Calculated properties

Ag3BiS4 (I-42m); PBEsol+D3; density of states within about 0.2 eV of the Fermi level 0.478 states/eV per atom
MgZrRuAg intermetallic (No. 99); PET-OMat-S (machine-learned potential) (remark: without LO-TO splitting); highest zone-center phonon 263 cm⁻¹
SrCu2Ge2 (I4/mmm); SG4; computed band gap 0.00 eV
lithium thallium oxide (LiTlO) (No. 166); LDA; electron effective mass 0.47 electron masses